{"formula": "Pt4TiZr3", "sg": "Pmmm, #47", "xc": "r2SCAN", "density [g/cc]": 12.65, "average nearest-neighbour interatomic distance [Å]": 2.742, "unit-cell edge length a [Å]": 3.360, "b lattice parameter [Å]": 4.486, "mean first-shell distance ⟨R⟩ for the Pt site [Å]": 2.970}
{"formula": "Be2Mg5S4Se3", "sg": "R3m, #160", "xc": "PBEsol", "reciprocal of the direction-averaged inverse hole effective mass [m0]": 0.639}
{"formula": "Au3Cd4", "sg": "I4/mmm", "xc": "PET-OMat-S (machine-learned potential)", "compression modulus [GPa]": 70}
{"formula": "Mo3O12W", "sg": "Cm, #8", "case": "under biaxial strain of +1% in the (001) plane", "xc": "HSE06", "calculated direct band gap [eV]": 3.150}
{"formula": "tetragonal strontium molybdenum trioxide", "xc": "r2SCAN", "volume [Å³ per atom]": 13}
{"formula": "CdCr2VO6", "sg": "R3", "case": "R3 order with 12% unlike pairs", "xc": "PET-OMat-S (machine-learned potential)", "volume [Å³ per atom]": 11}
{"formula": "Ti6PdSn", "sg": "P3", "xc": "optB86b-vdW", "N(E) within ~0.4 eV of E_F [states/eV per atom]": 1.212}
{"formula": "BaMn3O4", "sg": "Cmmm, #65", "xc": "PET-OMat-S (machine-learned potential)", "compression modulus [GPa]": 65}